Formula  Space group  Case  Theory  Remark  Volume [Å³ per atom]
Ge2SSeSn2Te2  R3m, no. 160  -  PET-OMat-S (machine-learned potential)  -  27.6
Pd8AuGe2  C2/m  -  DFT-r2SCAN  -  15.3
Al2As4Ra2Sr  C2/m, no. 12  -  N12  -  28.3
PtS6SnTi  R3, no. 146  +2% (0001) biaxial strain  PET-OMAD-S+D3(BJ) (machine-learned potential)  doubtful: it relaxed to a cell whose proportions differ from the given one's by over 8%  18.7
Hf2NiSbTi4  Pm, no. 6  -  HSE12s  -  17.6
ordered Sn0.6Si0.4  R-3m, no. 166  +1% (0001) biaxial strain  MACE-MPA-0 (machine-learned potential)  -  29.2
C8H18P2O4  C2/m, no. 12  -  rVV10  -  9.9
Sc3CoIn  P63/mmc  -1.6% uniaxial strain along [1-100]  DFT-r2SCAN  -  20.9